DFT results

With r2SCAN, we obtain for a neutral Nb vacancy in ferroelectric LiNbO3 (R3c) (40-atom cell) a net spin moment of the cell of 5 μB and a largest spin moment on one atom of 0.875 μB.

With HSE06, we obtain for Sb incorporated on the Si sublattice (SbSi) in β-Si3N4 (1 of 12 replaced) (remark: doubtful) a net spin moment of the cell of 0.000 μB and a largest spin moment on one atom of 0.000 μB.

Calculations on a neutral Hf vacancy (site 1 of 2) in AlHf2VO8 (I-4) (24-atom cell) with PBE+U yield a net spin moment of the cell of 4 μB and a largest spin moment on one atom of 0.428 μB.

Calculations on the neutral Ga vacancy (VGa) (6-fold site) in monoclinic GaAlO3 (Cm) (30-atom supercell) with PBEsol yield a net spin moment of the cell of 3 μB and a largest spin moment on one atom of 0.411 μB.

Calculations on a neutral As vacancy in Al4PAsSb2 (R3m) (32-atom cell) with PBEsol+D3 (remark: doubtful) yield a net spin moment of the cell of 0.000 μB and a largest spin moment on one atom of 0.000 μB.

With PBEsol, we obtain for P incorporated on the S sublattice (PS) (site 2 of 2) in trigonal Mg3S2Se (P3m1) (1 of 8 replaced) a net spin moment of the cell of 0.997 μB and a largest spin moment on one atom of 0.290 μB.

Calculations on Te incorporated on the I sublattice (TeI) (next to 2 Cd) in orthorhombic CdMgBr2I2 (Pmm2) (1 of 8 replaced) with PBE+D3(BJ) yield a net spin moment of the cell of 1.003 μB and a largest spin moment on one atom of 0.434 μB.

With RPBE+D3, we obtain for the neutral In vacancy (VIn) in rhombohedral InGa3P4 (R3m) (32-atom supercell) (remark: doubtful) a net spin moment of the cell of 0.185 μB and a largest spin moment on one atom of 0.048 μB.

With LDA, we obtain for Ge incorporated on the As sublattice (GeAs) in AlAs (1 of 27 replaced) (remark: doubtful) a net spin moment of the cell of 0.238 μB and a largest spin moment on one atom of 0.069 μB.

With PBEsol, we obtain for Mn substituting for Fe in ScBi2FeO6 (R3) (1 in 4) (remark: not the ground state) a net spin moment of the cell of 19 μB and a largest spin moment on one atom of 3.679 μB.

Calculations on P incorporated on the O sublattice (PO) (site 4 of 8) in orthorhombic HfZrTi2O8 (Pmm2) (1 of 16 replaced) with r2SCAN yield a net spin moment of the cell of 1 μB and a largest spin moment on one atom of 0.469 μB.

Calculations on P incorporated on the Se sublattice (PSe) (site 5 of 6) in monoclinic Mg3Cd2ZnSe6 (Cm) (x_P = 5.56%) with LDA yield a net spin moment of the cell of 0.917 μB and a largest spin moment on one atom of 0.403 μB.

With rev-vdW-DF2, we obtain for the neutral N vacancy (VN) (site 2 of 2) in hexagonal BN (P-6m2) (48-atom supercell) (remark: doubtful: the moment doesn't fit the electron count, so bands are partly filled on this k-mesh) a net spin moment of the cell of 0.777 μB and a largest spin moment on one atom of 0.076 μB.

With PBE, we obtain for Zn substituting for Ga in Heusler Co2MnGa (Fm-3m) (1 in 8) a net spin moment of the cell of 32.2 μB and a largest spin moment on one atom of 2.740 μB.

Calculations on the neutral Fe vacancy (VFe) in orthorhombic CsFeS2 (Imm2) (32-atom supercell) with LDA yield a net spin moment of the cell of 2 μB and a largest spin moment on one atom of 3.091 μB.

Calculations on N incorporated on the O sublattice (NO) (site 2 of 2) in trigonal ScCu2InO4 (P-3m1) (x_N = 6.25%) with PBEsol+U (remark: doubtful) yield a net spin moment of the cell of 1 μB and a largest spin moment on one atom of 0.187 μB.

With AM05, we obtain for Si substituting for N in Li5NCl2 (R-3m) (1 in 4) (remark: doubtful: the moment doesn't fit the electron count, so bands are partly filled on this k-mesh) a net spin moment of the cell of 0.567 μB and a largest spin moment on one atom of 0.117 μB.

Calculations on Te substituting for I in BiSeI (Pnma) (1 in 8) with rev-vdW-DF2 yield a net spin moment of the cell of 0.999 μB and a largest spin moment on one atom of 0.345 μB.

Calculations on Ti incorporated on the Al sublattice (TiAl) (site 3 of 3) in monoclinic Tl3Al3Se5Te (Cm) (1 of 9 replaced) with HSEsol yield a net spin moment of the cell of 1 μB and a largest spin moment on one atom of 0.831 μB.

With PBE+D3, we obtain for N substituting for O in LiAlO2 (P41212) (6.25% N) a net spin moment of the cell of 1 μB and a largest spin moment on one atom of 0.916 μB.

With HSE03, we obtain for vanadium incorporated on the W sublattice in tetragonal WMoO6 (P4cc) (1 of 4 replaced) (remark: doubtful) a net spin moment of the cell of 0.999 μB.

With revPBE, we obtain for the neutral W vacancy (VW) in a sheet of WSeTe (36-atom supercell) (remark: doubtful: the moment doesn't fit the electron count, so bands are partly filled on this k-mesh) a net spin moment of the cell of 2.5 μB and a largest spin moment on one atom of 0.291 μB.

With r2SCAN+rVV10, we obtain for the neutral Cl vacancy (VCl) in vacancy-ordered double perovskite Cs2SnCl6 (36-atom supercell) a net spin moment of the cell of 1 μB and a largest spin moment on one atom of 0.313 μB.

Calculations on the neutral P self-interstitial (P_i) in monoclinic Al4P3As (Pm) (32-atom supercell) with PBE (remark: doubtful) yield a net spin moment of the cell of 0.319 μB and a largest spin moment on one atom of 0.046 μB.